First-principles data

An isolated sheet of GaSe (constrained to the GaS lattice) was studied in HSE06@PBE, where its E_vac − E_VBM equals 6.21 eV.
Within DFT-r2SCAN, Ag3LuBa2O6 (P4/mmm) (remark: doubtful) is found to have a mean density of states in a window of roughly ±0.4 eV centred on E_F of 0.111 states/eV per atom.
AlScO3 (R3m) was studied in MACE-MPA-0 (machine-learned potential), where its elastic tensor component C44 equals 121.8 GPa, its VRH Poisson's ratio equals 0.285, its isotropic aggregate V_P equals 9.251 km s⁻¹, its transverse wave speed c_T in a polycrystalline solid equals 5.071 km s⁻¹ and its Debye temperature from elastic constants equals 766.0 K. When AlScO3 (perovskite, Pnma) is measured, the longitudinal speed of sound is 10.08 km/s (isotropic aggregate value) and the transverse speed of sound is 5.72 km/s (isotropic aggregate).
Within DFT-PBEsol, Ni3Pt2Fe5 (P4/mmm) (+1% (001) biaxial strain) is found to have a total magnetic moment per atom of 1.62 μB/atom.
Within DFT (LDA), AlBP2 (Amm2) is found to have a heat of formation of 0.18 eV atom⁻¹.
Within DFT-PBE, wurtzite AlAs (P63mc) (constrained to the GaAs lattice) (remark: doubtful) is found to have an effective mass of electrons of 0.32 m_0. In the lab, unstrained AlAs (F-43m) shows an electron mass of 0.71 m_e (low temperature).
C14 Laves phase Li2Ca (P63/mmc) was studied in PET-OMat-S (machine-learned potential), where its isotropic shear modulus μ (Hill approximation) equals 3.86 GPa, its modulus of elasticity (Hill average) equals 10.55 GPa, its elastic tensor component C11 equals 19.29 GPa, its elastic tensor component C12 equals 11.60 GPa, its elastic tensor component C13 equals 8.53 GPa and its elastic tensor component C33 equals 20.97 GPa.
rock-salt InAs (Fm-3m) was studied in GFN1-xTB (tight binding), where its elastic tensor component C11 equals 296.6 GPa, its elastic tensor component C12 equals -8.13 GPa and its elastic tensor component C44 equals -6.23 GPa.
CuCrTiS4 (Ima2) was studied in DFT-PBEsol, where its maximum spin magnetic moment on a single atom equals 2.518 Bohr magnetons.
TaSi3Ge4 (Amm2) was studied in GFN1-xTB (tight binding), where its incompressibility equals 77 GPa.
Within GW (G0W0 from PBEsol), B1 PbTe (+1% equibiaxial strain in (001), other strain components zero) is found to have a computed VBM–CBM gap of 1.09 eV. As measured, unstrained PbTe (Fm-3m) has a band gap of 0.32 eV (298 K).
Within PET-OMAD-S (machine-learned potential), ZrSi2Nb2N5 (R3m) is found to have a heat of formation of -0.93 eV atom⁻¹.